Formula; Symmetry; System; Theory; Result
TaNb₃Pt₄Si₄; Pm, #6; -; MS0; electronic DOS in a window of about ±0.4 eV centered on the Fermi energy 0.518 states/eV per atom
Ge₇Si; P4̄m2, #115; under biaxial strain of -1.6% in the (001) plane; r²SCAN; volume per atom 22 Å^3/atom
HfNb₃C₂P₂; P3m1, #156; -; MACE-MPA-0 (machine-learned potential); compression modulus 224 GPa
TiFe₄Ir; F4̄3m, #216; magnetic configuration: parallel; GGA-PBEsol; "electronic DOS in a window of about ±0.2 eV centered on the Fermi energy 1.249 states/eV per atom; spin polarisation of the electronic states near the Fermi level -7.75 %; maximum local spin moment 1.657 μB"